{"formula": "Au1 Pd4 Sn1", "sg": "No. 12", "case": "under uniaxial strain of +1.5% in the [001] direction", "xc": "r²SCAN", "a [Å]": 8.882, "lattice parameter b [Å]": 3.891, "lattice constant c [Å]": 5.900, "mass density [g cm⁻³]": 12.71, "mean nearest-neighbour distance [Å]": 2.786, "shortest center-to-vertex distance in the Au coordination polyhedron [Å]": 2.813}
{"formula": "Br1 Cl1 Lu1 Sc1 Te2", "sg": "No. 25", "case": "-3% isotropic strain within the (001) plane", "xc": "HSE06+D3", "a [Å]": 3.889, "lattice parameter b [Å]": 5.727, "lattice constant c [Å]": 8.212, "mass density [g cm⁻³]": 5.360, "mean nearest-neighbour distance [Å]": 2.708, "shortest center-to-vertex distance in the Lu coordination polyhedron [Å]": 2.736}
{"formula": "Li1 Pd2 Sn1", "sg": "No. 225", "xc": "r²SCAN", "a [Å]": 6.294, "mass density [g cm⁻³]": 9.016, "mean nearest-neighbour distance [Å]": 2.726, "experiment": "a = 6.26 Å (cubic, X-ray diffraction)"}
{"formula": "tetragonal YNbO4", "sg": "No. 88", "case": "under uniaxial strain of -1.5% in the [001] direction", "xc": "r²SCAN", "a [Å]": 5.212, "lattice constant c [Å]": 10.82, "mass density [g cm⁻³]": 5.555, "mean nearest-neighbour distance [Å]": 1.952, "shortest center-to-vertex distance in the O coordination polyhedron [Å]": 1.874, "distance from O to its farthest first-shell neighbor [Å]": 1.874, "experiment": "unstrained YNbO4 (fergusonite, tetragonal, I41/a): density 5.7 g/cm³ (natural mineral); unstrained YNbO4 (scheelite, I41/a): a = 5.16, c = 10.91 Å"}
{"formula": "Cd2 Cs2 Po2 S1", "sg": "No. 12", "xc": "HSE06", "a [Å]": 15.06, "lattice parameter b [Å]": 4.779, "lattice constant c [Å]": 9.217, "mass density [g cm⁻³]": 5.531, "mean nearest-neighbour distance [Å]": 2.905, "β (conventional cell) [°]": 121.6}
{"formula": "AlN", "sg": "Fm-3m", "case": "-0.5% biaxial strain in the (111) plane", "xc": "r²SCAN", "a [Å]": 4.021, "mass density [g cm⁻³]": 4.186, "mean nearest-neighbour distance [Å]": 2.011, "shortest center-to-vertex distance in the Al coordination polyhedron [Å]": 2.011, "distance from Al to its farthest first-shell neighbor [Å]": 2.011, "ε⊥ (normal to the (111) plane) [%]": 0.073, "experiment": "unstrained AlN (rock-salt, Fm-3m): a = 4.05 Å; unstrained AlN (wurtzite, P63mc): density 3.26 g/cm³ (300 K)"}
{"formula": "In2 N7 Sc3 Y2", "sg": "No. 160", "xc": "HSE06", "a [Å]": 3.302, "lattice constant c [Å]": 55.75, "mass density [g cm⁻³]": 6.059, "mean nearest-neighbour distance [Å]": 2.308, "shortest center-to-vertex distance in the Sc coordination polyhedron [Å]": 2.266, "distance from Sc to its farthest first-shell neighbor [Å]": 2.299}
{"formula": "Ni1 O8 Re2", "sg": "No. 164", "case": "+3% isotropic strain within the (0001) plane", "xc": "r2SCAN+rVV10", "a [Å]": 5.812, "mean nearest-neighbour distance [Å]": 1.752, "shortest center-to-vertex distance in the Ni coordination polyhedron [Å]": 2.020, "distance from Ni to its farthest first-shell neighbor [Å]": 2.020, "experiment": "unstrained Ni1 O8 Re2 (trigonal, P-3m1): a = 5.669, c = 6.144 Å"}
{"formula": "Li3 Sn1", "sg": "No. 225", "case": "P = 3 GPa", "xc": "r²SCAN", "a [Å]": 6.386, "mass density [g cm⁻³]": 3.559, "mean nearest-neighbour distance [Å]": 2.765, "mean distance d_avg of the 8 nearest atoms from the Sn site [Å]": 2.765}
{"formula": "YInGaAlN4", "sg": "Pm", "xc": "r²SCAN", "a [Å]": 4.525, "lattice parameter b [Å]": 3.375, "lattice constant c [Å]": 7.070, "mass density [g cm⁻³]": 5.481, "mean nearest-neighbour distance [Å]": 1.986, "β (conventional cell) [°]": 90.06}
{"formula": "As2 Cd1 K2 Mg1", "sg": "No. 115", "xc": "r²SCAN", "a [Å]": 4.545, "lattice constant c [Å]": 7.869, "mass density [g cm⁻³]": 3.726, "mean nearest-neighbour distance [Å]": 2.986}
{"formula": "Cs1 H1 S1", "sg": "No. 160", "xc": "r²SCAN", "a [Å]": 5.530, "lattice constant c [Å]": 10.57, "mass density [g cm⁻³]": 2.952, "mean nearest-neighbour distance [Å]": 1.970, "average distance from Cs to its 3 nearest neighbors [Å]": 3.222}
{"formula": "SrFeCoSi2", "sg": "F222", "xc": "PBEsol", "a [Å]": 5.590, "lattice parameter b [Å]": 5.591, "lattice constant c [Å]": 10.28, "mass density [g cm⁻³]": 5.346, "mean nearest-neighbour distance [Å]": 2.430, "average distance from Co to its 4 nearest neighbors [Å]": 2.244}
{"formula": "HfSnPtSe6", "sg": "R3", "xc": "r2SCAN+D3(BJ)", "a [Å]": 6.474, "lattice constant c [Å]": 18.48, "mass density [g cm⁻³]": 7.176, "mean nearest-neighbour distance [Å]": 2.567, "shortest center-to-vertex distance in the Pt coordination polyhedron [Å]": 2.531, "distance from Pt to its farthest first-shell neighbor [Å]": 2.533}
{"formula": "B1 Ga3 P4", "sg": "No. 115", "case": "+0.75% isotropic strain within the (001) plane", "xc": "HSE06", "a [Å]": 3.696, "lattice constant c [Å]": 10.63, "mass density [g cm⁻³]": 3.933, "mean nearest-neighbour distance [Å]": 2.252, "shortest center-to-vertex distance in the Ga coordination polyhedron [Å]": 2.326, "distance from Ga to its farthest first-shell neighbor [Å]": 2.338}
{"formula": "Hf2TaNbC4", "sg": "I4/mmm", "xc": "r²SCAN", "a [Å]": 4.553, "lattice constant c [Å]": 9.082, "mass density [g cm⁻³]": 11.97, "mean nearest-neighbour distance [Å]": 2.262}